Relaxed structures from a DFT study of Ge on Zn's site in Zn4SeS3 (P-43m)

They can include metastable forms and reference structures, such as a clean host or a free molecule. Learned potentials proposed many of the starting structures, and made any amorphous part.

A periodic cell (GeS36Se12Zn47, charge +1, atomic moments summing to 0.7 μB), relaxed in r2SCAN:
96
Lattice="5.4591 10.9182 5.4591 5.4591 5.4591 -10.9182 -5.4591 10.9182 -5.4591" pbc="T T T"
Zn 1.361 14.921 -12.275
Se 0.005 10.916 -10.913
S 2.74 13.636 -10.91
Se 0 16.377 -10.913
S 2.729 19.102 -10.92
Zn 4.004 9.564 -9.555
Zn 1.406 12.316 -9.513
Zn -1.413 14.968 -9.533
Zn 4.059 14.98 -9.515
Zn 1.406 17.775 -9.507
Zn 4.061 20.439 -9.516
S 2.722 10.928 -8.175
S 5.463 13.647 -8.192
S 0.005 13.657 -8.205
S 2.728 16.375 -8.188
S 5.455 19.102 -8.193
S 2.726 21.83 -8.189
S 5.452 24.55 -8.187
S 5.376 8.24 -8.135
Zn 1.386 9.51 -6.873
Zn -1.356 12.282 -6.916
Zn 4.066 12.326 -6.853
Zn 1.398 14.978 -6.863
Zn 6.847 14.977 -6.86
Zn 4.056 17.775 -6.86
Zn 1.39 20.427 -6.869
Zn 6.841 20.435 -6.87
Zn 4.048 23.212 -6.851
Zn 4.003 6.823 -6.816
Zn 6.877 9.549 -6.823
Se 0.005 5.457 -5.454
S 2.713 8.197 -5.455
Se 0.006 10.919 -5.459
S 2.722 13.643 -5.464
S -2.676 13.698 -5.542
S 8.195 13.655 -5.461
Se 0.011 16.388 -5.462
Se 5.449 16.373 -5.46
S 2.723 19.102 -5.465
S 8.176 19.106 -5.462
Se 5.456 10.929 -5.448
Zn 1.405 6.856 -4.053
Zn -1.356 9.461 -4.099
Zn 4.055 9.518 -4.063
Zn 1.411 12.316 -4.053
Zn 4.05 14.968 -4.07
Zn 6.841 17.769 -4.062
Zn 4.057 20.424 -4.08
Ge -4.033 12.344 -4.033
Zn 6.868 12.321 -4.049
Zn 9.488 14.948 -4.02
Zn -1.363 15.008 -4.041
Zn 1.41 17.78 -4.05
S 2.743 5.468 -2.738
S 0.008 8.176 -2.719
S 5.454 8.184 -2.737
S -2.678 10.831 -2.679
S 2.731 10.915 -2.731
S -0.001 13.644 -2.729
S 5.453 13.643 -2.736
S -2.721 16.378 -2.72
S 2.73 16.372 -2.733
S 8.173 16.373 -2.73
S -0.002 19.115 -2.724
S 5.45 19.102 -2.737
S 2.729 21.832 -2.745
Zn 1.363 4.104 -1.455
Zn -1.408 6.849 -1.407
Zn 4.065 6.867 -1.394
Zn 1.403 9.521 -1.401
Zn -1.366 12.332 -1.367
Zn 4.059 12.315 -1.403
Zn 1.404 14.982 -1.397
Zn 6.838 14.965 -1.402
Zn -1.38 17.775 -1.381
Zn 4.068 17.754 -1.412
Zn 1.44 20.407 -1.43
Se 0.001 5.466 0.001
S 2.726 8.188 0.003
Se 0.014 10.913 0.014
Se 5.459 10.914 -0.01
S 2.726 13.643 -0.004
S 8.182 13.642 -0.009
Se 0.009 16.372 0.009
S 2.731 19.091 -0.007
Zn 1.409 6.86 1.409
Zn 4.058 9.518 1.387
Zn 1.411 12.32 1.411
Zn 6.856 12.31 1.382
Zn 4.048 14.976 1.382
Zn 1.408 17.768 1.408
S 2.74 10.912 2.74
S 5.457 13.646 2.717
S 2.729 16.367 2.729
Zn 4.032 12.356 4.032
Se 5.455 10.91 5.456

A periodic cell (GeS18Se6Zn23, charge +2), relaxed in HSE06 with forces of up to 0.12 eV/Å left:
48
Lattice="-5.4591 -5.4591 5.4591 -5.4591 5.4591 5.4591 -5.4591 0 -10.9182" pbc="T T T"
Zn -6.909 -1.439 -9.455
Zn -6.892 1.321 -6.823
Se -10.913 0.022 -5.456
S -8.177 2.721 -5.473
Se -10.906 -5.452 -5.447
S -8.233 -2.793 -5.393
Se -5.468 -0.011 -5.432
Ge -9.535 -4.089 -4.081
Zn -9.513 1.4 -4.054
Zn -6.818 -1.372 -3.967
S -10.843 -2.787 -2.776
S -8.178 0.023 -2.725
S -2.712 0.006 -2.707
S -10.93 2.723 -2.719
Zn -6.806 -3.978 -1.354
Zn -14.915 -1.438 -1.45
Zn -9.426 -1.371 -1.364
Zn -4.05 -1.384 -1.386
Zn -12.286 1.318 -1.442
Zn -6.843 1.417 -1.381
Zn -9.576 4.024 -1.354
S -8.189 -2.738 0.025
Se -10.893 -0.008 -0.012
Se -5.459 0 0
S -8.183 2.758 -0.017
Zn -12.27 -1.434 1.341
Zn -9.52 -4.057 1.436
Zn -6.853 -1.382 1.405
Zn -9.48 1.405 1.391
Zn -4.099 1.405 1.41
Zn -6.862 4.08 1.4
S -10.932 -2.713 2.73
S -5.448 -2.75 2.71
S -8.182 0.003 2.729
S -2.751 -0.014 2.745
S -13.693 0.068 2.679
S -10.886 2.724 2.726
S -5.465 2.762 2.745
Zn -6.906 -3.983 4.019
Zn -9.518 -1.382 4.044
Zn -4.142 -1.381 4.031
Zn -6.862 1.408 4.045
Se -10.931 -0.005 5.438
S -8.216 -2.738 5.466
S -8.161 2.747 5.453
Zn -6.886 -1.379 6.773
Zn -9.517 1.401 6.811
S -8.181 -0.016 8.157

A periodic cell (GeS18Se6Zn23, charge +1, net moment 1 μB), relaxed in HSE06:
48
Lattice="-5.4591 -5.4591 5.4591 -5.4591 5.4591 5.4591 -5.4591 0 -10.9182" pbc="T T T"
Zn -6.877 -1.412 -9.474
Zn -6.889 1.375 -6.816
Se -10.916 -5.45 -5.456
S -8.142 -2.673 -5.516
Se -10.911 0.014 -5.45
Se -5.443 0.011 -5.45
S -8.188 2.736 -5.442
Ge -9.482 -4.026 -4.023
Zn -6.819 -1.364 -4.02
Zn -9.509 1.397 -4.049
S -10.977 -2.674 -2.683
S -5.445 -2.721 -2.72
S -8.18 0.008 -2.72
S -2.71 0.003 -2.713
S -10.901 2.737 -2.728
S -5.439 2.721 -2.715
Zn -6.817 -4.026 -1.36
Zn -14.935 -1.412 -1.416
Zn -9.483 -1.364 -1.362
Zn -4.051 -1.382 -1.384
Zn -12.275 1.375 -1.429
Zn -6.844 1.405 -1.384
Zn -9.529 4.018 -1.344
S -8.183 -2.726 0.009
Se -10.908 0.013 0.015
Se -5.452 0.006 0.01
S -8.169 2.726 0.022
Zn -9.496 -4.058 1.419
Zn -12.261 -1.441 1.385
Zn -6.859 -1.378 1.402
Zn -9.499 1.406 1.422
Zn -4.073 1.419 1.4
Zn -6.845 4.071 1.411
S -5.457 -2.721 2.723
S -8.177 0.009 2.743
S -2.729 0.02 2.727
S -13.592 -0.062 2.782
S -5.45 2.748 2.751
Zn -6.88 -4.006 4.04
Zn -4.097 -1.354 4.02
Zn -9.514 -1.383 4.058
Zn -6.853 1.411 4.067
S -8.194 -2.721 5.464
Se -10.906 0.002 5.468
S -8.17 2.749 5.466
Zn -6.899 -1.353 6.824
Zn -9.518 1.421 6.848
S -8.193 0.023 8.191

A periodic cell (GeS18Se6Zn23), relaxed in HSE06 with forces of up to 0.14 eV/Å left:
48
Lattice="-5.4591 -5.4591 5.4591 -5.4591 5.4591 5.4591 -5.4591 0 -10.9182" pbc="T T T"
Zn -6.824 -1.364 -9.503
Zn -6.909 1.389 -6.823
S -8.091 -2.579 -5.665
Se -5.419 0.022 -5.476
Se -10.841 -5.368 -5.384
S -8.21 2.722 -5.43
Zn -6.836 -1.368 -4.094
Zn -9.515 1.377 -4.056
Ge -9.349 -3.91 -3.892
S -10.886 2.726 -2.753
S -5.485 -2.721 -2.722
S -8.19 -0.022 -2.729
S -2.69 -0.012 -2.707
S -5.404 2.665 -2.724
S -11.124 -2.589 -2.631
Zn -6.837 -4.099 -1.378
Zn -14.959 -1.365 -1.363
Zn -9.561 -1.371 -1.38
Zn -4.064 -1.393 -1.397
Zn -12.278 1.398 -1.444
Zn -6.857 1.384 -1.397
Zn -9.514 3.97 -1.33
S -8.194 -2.73 -0.033
Se -10.933 0.026 0.037
Se -5.453 0.003 0.009
S -8.168 2.674 0.062
Zn -9.459 -4.085 1.398
Zn -12.249 -1.49 1.396
Zn -6.886 -1.387 1.376
Zn -4.073 1.443 1.384
Zn -6.835 4.052 1.41
Zn -9.528 1.392 1.452
S -5.488 -2.705 2.714
S -8.184 -0.003 2.75
S -2.731 0.05 2.681
S -5.437 2.753 2.767
S -13.497 -0.243 2.876
Zn -4.092 -1.327 3.973
Zn -6.836 -4.044 4.08
Zn -9.529 -1.4 4.053
Zn -6.854 1.414 4.072
S -8.193 -2.717 5.444
Se -10.883 0 5.491
Se -5.467 0.002 5.456
S -8.163 2.767 5.468
Zn -6.946 -1.328 6.837
Zn -9.523 1.454 6.86
S -8.23 0.056 8.199

A periodic cell (GeS18Se6Zn23, charge -1, net moment 1 μB), relaxed in HSE06:
48
Lattice="-5.4591 -5.4591 5.4591 -5.4591 5.4591 5.4591 -5.4591 0 -10.9182" pbc="T T T"
Zn -6.904 1.372 -6.861
S -8.068 -2.567 -5.664
Se -5.43 0.016 -5.477
S -8.224 2.707 -5.48
Se -10.806 -5.349 -5.346
Zn -6.85 -1.383 -4.064
Zn -9.524 1.401 -4.068
Ge -9.035 -3.655 -3.58
S -10.93 2.702 -2.759
S -5.429 -2.702 -2.726
S -8.19 0.023 -2.733
S -2.688 -0.01 -2.715
S -5.408 2.664 -2.73
S -11.126 -2.574 -2.623
Zn -6.954 -4.002 -1.491
Zn -9.522 -1.395 -1.405
Zn -4.029 -1.392 -1.391
Zn -12.318 1.368 -1.447
Zn -6.858 1.4 -1.394
Zn -9.554 3.941 -1.348
S -8.199 -2.708 0.03
Se -10.929 0.011 0.022
Se -5.453 -0.005 0.004
S -8.18 2.671 0.061
Zn -9.467 -4.096 1.405
Zn -12.268 -1.517 1.356
Zn -6.869 -1.386 1.413
Zn -9.527 1.376 1.448
Zn -4.058 1.429 1.379
Zn -6.834 4.068 1.385
S -5.491 -2.726 2.727
S -2.732 0.016 2.665
S -5.45 2.734 2.729
S -8.186 -0.007 2.765
S -13.486 -0.33 2.889
Zn -4.086 -1.353 3.979
Zn -6.793 -4.116 4.124
Zn -9.56 -1.389 4.071
Zn -6.856 1.423 4.067
Zn -4.131 4.114 4.115
S -8.202 -2.725 5.421
Se -5.47 -0.003 5.447
Se -10.951 0.052 5.435
S -8.182 2.739 5.476
Zn -6.95 -1.351 6.826
Zn -6.795 4.113 6.796
Zn -9.553 1.42 6.852
S -8.255 0.02 8.183

A periodic cell (GeS18Se6Zn23, charge -2), relaxed in HSE06:
48
Lattice="-5.4591 -5.4591 5.4591 -5.4591 5.4591 5.4591 -5.4591 0 -10.9182" pbc="T T T"
Zn -6.829 1.342 -6.818
S -8.017 -2.501 -5.773
Se -10.899 -0.01 -5.457
S -8.19 2.704 -5.48
Se -5.519 -0.07 -5.358
Zn -4.046 1.334 -4.081
Zn -9.496 1.421 -4.061
Zn -12.268 4.062 -4.088
Zn -7.024 -1.61 -3.851
Ge -9.075 -3.754 -3.769
S -2.669 0.005 -2.747
S -8.211 0.066 -2.67
S -10.909 2.695 -2.744
S -5.385 2.68 -2.72
S -11.039 -2.588 -2.576
Zn -7.329 -3.543 -1.923
Zn -12.316 1.359 -1.459
Zn -3.928 -1.364 -1.352
Zn -6.836 1.44 -1.388
Zn -9.55 -1.328 -1.318
Zn -9.584 3.963 -1.28
Se -5.433 -0.006 -0.006
S -8.229 -2.674 0.079
Se -10.979 0.05 0.095
S -8.159 2.666 0.082
Zn -6.781 4.098 1.347
Zn -12.317 -1.496 1.435
Zn -6.84 -1.398 1.411
Zn -4.036 1.43 1.357
Zn -9.473 1.363 1.474
S -5.45 -2.736 2.704
S -2.699 0.051 2.657
S -5.447 2.704 2.705
S -8.149 -0.035 2.783
S -10.713 2.777 2.786
S -13.491 -0.34 2.993
Zn -4.079 -1.325 3.936
Zn -6.807 -4.092 4.07
Zn -9.579 -1.351 4.121
Zn -6.84 1.409 4.074
Zn -4.105 4.054 4.075
S -8.171 -2.715 5.424
Se -11.012 0.101 5.366
Se -5.461 5.435 5.445
S -8.163 2.69 5.506
Zn -9.573 1.325 6.812
Zn -6.885 -1.396 6.858
S -8.228 -0.018 8.175

A periodic cell (GeS18Se6Zn23, charge -4), relaxed in HSE06:
48
Lattice="-5.4591 -5.4591 5.4591 -5.4591 5.4591 5.4591 -5.4591 0 -10.9182" pbc="T T T"
Zn -9.5 -1.294 -6.87
Zn -6.9 1.55 -6.775
S -8.174 -2.575 -5.576
Se -5.479 0.075 -5.455
Se -10.921 0.076 -5.428
S -8.27 2.842 -5.4
Zn -6.851 -1.393 -4.115
Zn -9.478 1.45 -3.97
Ge -8.896 -4.517 -3.424
S -10.961 2.792 -2.771
S -11.217 -2.596 -2.749
S -8.189 -0.054 -2.706
S -2.684 -0.079 -2.734
S -5.344 2.576 -2.685
S -13.684 0.127 -2.628
Zn -9.04 -2.274 -2.093
Zn -9.842 4.702 -1.986
Zn -7.021 -4.063 -1.556
Zn -4.064 -1.419 -1.416
Zn -6.873 1.434 -1.374
Zn -12.221 1.478 -1.26
Se -10.784 -0.091 -0.133
Se -5.439 -0.027 0.023
S -8.144 -2.747 0.109
S -8.169 2.578 0.154
Zn -12.75 -0.645 1.1
Zn -1.379 -1.301 1.329
Zn -6.836 4.004 1.327
Zn -9.462 -4.108 1.435
Zn -6.895 -1.348 1.439
Zn -9.569 1.288 1.398
Zn -4.044 1.425 1.385
S -2.718 0.077 2.718
S -10.896 2.727 2.716
S -5.44 2.726 2.743
S -5.494 -2.645 2.782
S -8.218 -0.029 2.836
S -12.961 -0.846 3.424
Zn -6.915 -4.042 4.056
Zn -9.643 -1.433 4.097
Zn -6.873 1.427 4.07
Se -5.503 -5.328 5.432
S -8.212 -2.67 5.473
S -8.203 2.748 5.482
Se -10.861 0.083 5.559
Zn -6.977 -1.236 6.883
Zn -9.533 1.468 6.959
Zn -9.611 -1.317 9.566

A periodic cell (GeS18Se6Zn23, charge -3, net moment 1 μB), relaxed in HSE06:
48
Lattice="-5.4591 -5.4591 5.4591 -5.4591 5.4591 5.4591 -5.4591 0 -10.9182" pbc="T T T"
Zn -6.805 -1.339 -9.498
Zn -6.799 1.413 -6.824
S -8.087 -2.401 -5.868
S -8.21 2.747 -5.462
Se -10.951 0.022 -5.424
Se -5.602 -0.072 -5.314
Ge -8.529 -4.202 -4.077
Zn -4.082 1.341 -4.117
Zn -9.487 1.421 -4.051
Zn -12.338 -1.419 -3.983
Zn -7.172 -1.826 -3.787
S -2.669 0.043 -2.766
S -10.978 -2.718 -2.714
S -13.678 0.005 -2.696
S -8.212 0.024 -2.697
S -10.907 2.707 -2.732
Zn -7.297 -3.664 -1.932
Zn -9.604 -1.408 -1.42
Zn -3.901 -1.334 -1.352
Zn -12.336 1.396 -1.382
Zn -6.849 1.455 -1.441
Zn -9.666 3.959 -1.191
S -8.237 -2.707 0.005
Se -10.905 0.028 0.044
Se -5.438 0.025 -0.024
S -8.158 2.626 0.109
Zn -6.873 -1.398 1.337
Zn -6.799 4.103 1.336
Zn -12.417 -1.323 1.41
Zn -4.061 1.475 1.354
Zn -9.472 1.341 1.497
S -10.864 -2.746 2.689
S -5.486 -2.697 2.674
S -2.73 0.115 2.66
S -5.464 2.741 2.735
S -8.135 -0.054 2.787
S -10.653 2.779 2.819
S -13.364 -0.483 3.296
Zn -4.166 -1.233 3.903
Zn -6.839 -4.04 4.065
Zn -9.603 -1.359 4.098
Zn -6.864 1.431 4.086
Zn -4.133 4.117 4.128
S -8.192 -2.674 5.43
Se -10.95 0.111 5.424
Se -5.495 -5.391 5.478
S -8.146 2.738 5.539
Zn -9.533 1.361 6.861

A periodic cell (GeS18Se6Zn23, charge +2), relaxed in DD-RSH-CAM with forces of up to 0.19 eV/Å left:
48
Lattice="-5.4591 -5.4591 5.4591 -5.4591 5.4591 5.4591 -5.4591 0 -10.9182" pbc="T T T"
Zn -6.903 -1.431 -9.459
Zn -6.886 1.329 -6.829
Se -10.909 0.02 -5.453
S -8.175 2.725 -5.473
Se -10.891 -5.436 -5.432
S -8.247 -2.806 -5.377
Se -5.469 -0.011 -5.435
Ge -9.536 -4.089 -4.082
Zn -9.513 1.405 -4.054
Zn -6.823 -1.376 -3.973
S -10.829 -2.801 -2.79
S -8.182 0.022 -2.728
S -2.71 0.005 -2.704
S -10.931 2.727 -2.717
Zn -6.813 -3.981 -1.361
Zn -14.919 -1.431 -1.444
Zn -9.432 -1.375 -1.368
Zn -4.052 -1.387 -1.388
Zn -12.292 1.326 -1.436
Zn -6.844 1.414 -1.383
Zn -9.572 4.033 -1.362
S -8.194 -2.742 0.025
Se -10.897 -0.008 -0.015
Se -5.46 -0.002 0
S -8.183 2.761 -0.021
Zn -12.276 -1.425 1.346
Zn -9.523 -4.061 1.438
Zn -6.852 -1.387 1.405
Zn -9.478 1.403 1.386
Zn -4.101 1.404 1.413
Zn -6.862 4.079 1.4
S -5.443 -2.753 2.712
S -10.935 -2.71 2.73
S -8.181 0.002 2.729
S -2.75 -0.013 2.747
S -13.708 0.084 2.665
S -10.887 2.72 2.721
S -5.466 2.765 2.75
Zn -6.899 -3.987 4.025
Zn -9.516 -1.385 4.047
Zn -4.135 -1.387 4.038
Zn -6.86 1.405 4.047
Se -10.934 -0.006 5.434
S -8.214 -2.741 5.471
S -8.158 2.749 5.453
Zn -6.88 -1.384 6.779
Zn -9.515 1.398 6.807
S -8.179 -0.015 8.159

A periodic cell (GeS18Se6Zn23, charge +1, net moment 1 μB), relaxed in DD-RSH-CAM with forces of up to 0.13 eV/Å left:
48
Lattice="-5.4591 -5.4591 5.4591 -5.4591 5.4591 5.4591 -5.4591 0 -10.9182" pbc="T T T"
Zn -6.872 -1.407 -9.475
Zn -6.89 1.374 -6.816
S -8.152 -2.682 -5.514
Se -10.897 -5.431 -5.437
Se -10.91 0.014 -5.449
Se -5.444 0.01 -5.45
S -8.188 2.738 -5.442
Ge -9.469 -4.013 -4.01
Zn -6.823 -1.368 -4.023
Zn -9.509 1.397 -4.049
S -10.975 -2.682 -2.692
S -5.446 -2.723 -2.722
S -8.181 0.007 -2.721
S -2.707 0.002 -2.708
S -10.901 2.739 -2.729
S -5.439 2.72 -2.715
Zn -6.822 -4.028 -1.365
Zn -14.936 -1.406 -1.412
Zn -9.486 -1.368 -1.365
Zn -4.053 -1.384 -1.385
Zn -12.276 1.376 -1.43
Zn -6.845 1.403 -1.384
Zn -9.53 4.018 -1.343
S -8.186 -2.729 0.008
Se -10.908 0.012 0.012
Se -5.453 0.006 0.011
S -8.168 2.726 0.022
Zn -9.495 -4.061 1.421
Zn -12.26 -1.441 1.384
Zn -6.86 -1.381 1.401
Zn -9.499 1.404 1.421
Zn -4.076 1.42 1.403
Zn -6.844 4.071 1.411
S -5.457 -2.723 2.721
S -8.176 0.007 2.743
S -2.729 0.021 2.727
S -13.601 -0.059 2.772
S -5.45 2.752 2.755
Zn -6.876 -4.008 4.045
Zn -4.099 -1.355 4.019
Zn -9.514 -1.384 4.058
Zn -6.852 1.409 4.067
S -8.196 -2.723 5.465
Se -10.908 0.003 5.465
S -8.166 2.752 5.465
Zn -6.901 -1.353 6.823
Zn -9.517 1.422 6.843
S -8.195 0.024 8.19

A periodic cell (GeS18Se6Zn23), relaxed in DD-RSH-CAM:
48
Lattice="-5.4591 -5.4591 5.4591 -5.4591 5.4591 5.4591 -5.4591 0 -10.9182" pbc="T T T"
Zn -6.811 -1.352 -9.504
Zn -6.913 1.38 -6.823
S -8.107 -2.583 -5.68
Se -5.424 0.015 -5.474
S -8.212 2.719 -5.433
Se -10.789 -5.319 -5.332
Zn -6.845 -1.378 -4.1
Zn -9.515 1.373 -4.055
Ge -9.296 -3.86 -3.839
S -10.889 2.725 -2.756
S -5.488 -2.723 -2.722
S -8.193 -0.028 -2.731
S -2.677 -0.013 -2.694
S -5.399 2.655 -2.722
S -11.139 -2.596 -2.647
Zn -12.28 1.392 -1.451
Zn -9.568 -1.382 -1.389
Zn -4.068 -1.391 -1.398
Zn -6.863 1.382 -1.401
Zn -14.957 -1.353 -1.348
Zn -9.52 3.954 -1.321
S -8.198 -2.736 -0.039
Se -10.935 0.02 0.029
Se -5.456 0.007 0.012
S -8.163 2.669 0.07
Zn -9.452 -4.094 1.399
Zn -12.24 -1.504 1.388
Zn -6.895 -1.386 1.37
Zn -4.078 1.448 1.39
Zn -6.83 4.057 1.407
Zn -9.534 1.388 1.452
S -5.5 -2.71 2.703
S -2.732 0.048 2.676
S -8.183 0.001 2.752
S -5.436 2.766 2.778
S -13.506 -0.27 2.867
Zn -9.534 -1.397 4.05
Zn -4.105 -1.326 3.958
Zn -6.821 -4.047 4.096
Zn -12.31 1.352 4.066
Zn -6.851 1.415 4.071
S -8.202 -2.722 5.437
Se -10.884 0.008 5.484
Se -5.467 0 5.457
S -8.153 2.78 5.465
Zn -6.96 -1.326 6.826
Zn -9.519 1.462 6.851
S -8.238 0.056 8.195

A periodic cell (GeS18Se6Zn23, charge -1, net moment 1 μB), relaxed in DD-RSH-CAM:
48
Lattice="-5.4591 -5.4591 5.4591 -5.4591 5.4591 5.4591 -5.4591 0 -10.9182" pbc="T T T"
Zn -6.902 1.364 -6.86
S -8.078 -2.577 -5.666
Se -5.431 0.01 -5.469
S -8.226 2.704 -5.485
Se -10.787 -5.331 -5.327
Zn -6.858 -1.393 -4.057
Zn -9.521 1.402 -4.064
Zn -12.247 4.121 -4.118
Ge -9.024 -3.639 -3.571
S -10.935 2.702 -2.759
S -5.427 -2.703 -2.722
S -8.188 0.024 -2.73
S -2.68 -0.014 -2.704
S -5.405 2.664 -2.733
S -11.125 -2.584 -2.637
Zn -6.954 -4.006 -1.491
Zn -9.519 -1.402 -1.413
Zn -4.031 -1.391 -1.386
Zn -12.32 1.36 -1.449
Zn -6.86 1.409 -1.398
Zn -9.558 3.936 -1.344
S -8.2 -2.71 0.03
Se -10.927 0.006 0.017
Se -5.462 -0.002 0.004
S -8.178 2.671 0.066
Zn -9.46 -4.102 1.409
Zn -12.268 -1.521 1.35
Zn -6.871 -1.388 1.413
Zn -9.53 1.374 1.445
Zn -4.066 1.433 1.384
Zn -6.834 4.072 1.38
S -5.492 -2.732 2.725
S -2.736 0.017 2.665
S -5.455 2.748 2.736
S -8.187 -0.004 2.762
S -13.497 -0.33 2.879
Zn -4.092 -1.355 3.974
Zn -6.789 -4.115 4.132
Zn -9.56 -1.387 4.064
Zn -6.854 1.421 4.064
Zn -4.129 4.121 4.121
S -8.211 -2.728 5.42
Se -10.945 0.053 5.431
Se -5.467 -0.003 5.451
S -8.167 2.746 5.472
Zn -6.956 -1.352 6.819
Zn -9.546 1.428 6.844
S -8.26 0.019 8.177

A periodic cell (GeS18Se6Zn23, charge -2), relaxed in DD-RSH-CAM with forces of up to 0.11 eV/Å left:
48
Lattice="-5.4591 -5.4591 5.4591 -5.4591 5.4591 5.4591 -5.4591 0 -10.9182" pbc="T T T"
Zn -6.825 1.334 -6.822
S -8.024 -2.501 -5.773
Se -10.898 -0.007 -5.456
S -8.187 2.705 -5.492
Se -10.912 5.449 -5.458
Se -5.53 -0.077 -5.345
Zn -4.047 1.327 -4.076
Zn -9.491 1.423 -4.065
Zn -12.265 4.064 -4.082
Ge -9.057 -3.748 -3.771
Zn -7.019 -1.609 -3.849
S -2.664 0.006 -2.742
S -8.208 0.071 -2.671
S -10.913 2.689 -2.743
S -11.023 -2.608 -2.593
Zn -7.292 -3.582 -1.88
Zn -12.325 1.351 -1.462
Zn -6.835 1.448 -1.39
Zn -3.921 -1.36 -1.344
Zn -9.54 -1.339 -1.328
Zn -9.597 3.953 -1.269
Se -5.437 -0.004 -0.007
S -8.231 -2.679 0.089
Se -10.978 0.045 0.088
S -8.16 2.664 0.088
Zn -6.784 4.107 1.338
Zn -12.321 -1.495 1.43
Zn -6.838 -1.397 1.413
Zn -4.039 1.434 1.352
Zn -9.476 1.356 1.475
S -10.843 -2.774 2.736
S -5.45 -2.739 2.704
S -2.701 0.055 2.651
S -5.45 2.713 2.699
S -8.144 -0.033 2.787
S -10.708 2.78 2.789
S -13.506 -0.343 2.995
Zn -4.084 -1.319 3.931
Zn -6.806 -4.087 4.077
Zn -9.589 -1.338 4.116
Zn -6.837 1.416 4.074
Zn -4.109 4.058 4.079
Se -11.034 0.125 5.345
S -8.18 -2.706 5.417
S -8.16 2.69 5.513
Zn -9.58 1.325 6.805
Zn -6.88 -1.404 6.853
S -8.235 -0.026 8.165

A periodic cell (GeS18Se6Zn23, charge -4), relaxed in DD-RSH-CAM:
48
Lattice="-5.4591 -5.4591 5.4591 -5.4591 5.4591 5.4591 -5.4591 0 -10.9182" pbc="T T T"
S -8.174 0.076 -8.198
Zn -9.502 -1.293 -6.864
Zn -6.891 1.542 -6.78
S -8.197 -2.595 -5.557
Se -5.481 0.058 -5.453
Se -10.921 0.088 -5.43
S -8.269 2.829 -5.398
Zn -6.858 -1.408 -4.108
Zn -9.476 1.444 -3.957
Ge -8.864 -4.52 -3.421
S -11.219 -2.618 -2.788
S -10.97 2.778 -2.758
S -8.189 -0.061 -2.698
S -2.677 -0.079 -2.729
S -5.358 2.582 -2.72
S -13.686 0.131 -2.621
Zn -9.067 -2.256 -2.071
Zn -9.827 4.676 -1.974
Zn -6.998 -4.075 -1.53
Zn -4.068 -1.416 -1.419
Zn -6.887 1.452 -1.386
Zn -12.221 1.46 -1.237
Se -10.757 -0.128 -0.154
Se -5.44 -0.007 0.013
S -8.142 -2.742 0.105
S -8.203 2.59 0.141
Zn -12.719 -0.683 1.104
Zn -1.364 -1.292 1.332
Zn -6.847 4.009 1.309
Zn -9.457 -4.119 1.425
Zn -6.898 -1.33 1.43
Zn -9.576 1.27 1.393
Zn -4.04 1.43 1.385
S -10.893 2.716 2.716
S -5.443 2.739 2.735
S -5.502 -2.628 2.78
S -8.218 -0.023 2.841
S -12.942 -0.863 3.439
Zn -6.917 -4.03 4.056
Zn -9.668 -1.426 4.079
Zn -6.873 1.44 4.067
Se -5.493 -5.301 5.442
S -8.228 -2.655 5.46
S -8.197 2.764 5.485
Se -10.852 0.099 5.568
Zn -6.985 -1.226 6.871
Zn -9.525 1.49 6.97
Zn -9.612 -1.311 9.576

A periodic cell (GeS18Se6Zn23, charge -3, net moment 1 μB), relaxed in DD-RSH-CAM:
48
Lattice="-5.4591 -5.4591 5.4591 -5.4591 5.4591 5.4591 -5.4591 0 -10.9182" pbc="T T T"
Zn -6.798 -1.323 -9.485
Zn -6.804 1.409 -6.825
S -8.11 -2.412 -5.87
S -8.22 2.748 -5.473
Se -10.939 -5.357 -5.409
Se -5.608 -0.082 -5.306
Ge -8.467 -4.205 -4.067
Zn -4.085 1.344 -4.112
Zn -12.334 -1.43 -3.984
Zn -9.48 1.417 -4.049
Zn -7.128 -1.815 -3.812
S -2.672 0.056 -2.758
S -10.964 -2.759 -2.746
S -8.198 0.013 -2.704
S -10.924 2.692 -2.733
Zn -7.216 -3.731 -1.88
Zn -9.584 -1.446 -1.458
Zn -6.859 1.47 -1.452
Zn -12.347 1.372 -1.36
Zn -3.892 -1.318 -1.336
Zn -9.692 3.919 -1.173
S -8.232 -2.721 -0.001
Se -10.869 -0.004 0.018
Se -5.448 0.038 -0.031
S -8.158 2.619 0.125
Zn -6.879 -1.396 1.328
Zn -6.81 4.122 1.328
Zn -12.436 -1.296 1.39
Zn -4.073 1.49 1.357
Zn -9.48 1.327 1.498
S -10.875 -2.727 2.675
S -5.492 -2.697 2.671
S -2.745 0.124 2.662
S -5.472 2.765 2.737
S -8.133 -0.054 2.787
S -10.64 2.791 2.823
S -13.402 -0.513 3.302
Zn -4.184 -1.225 3.901
Zn -6.837 -4.032 4.078
Zn -9.619 -1.346 4.088
Zn -6.87 1.446 4.083
Zn -4.145 4.139 4.145
S -8.207 -2.663 5.425
Se -10.961 0.141 5.411
Se -5.499 0.033 5.494
S -8.139 2.75 5.55
Zn -9.526 1.369 6.861
S -8.223 -0.007 8.219
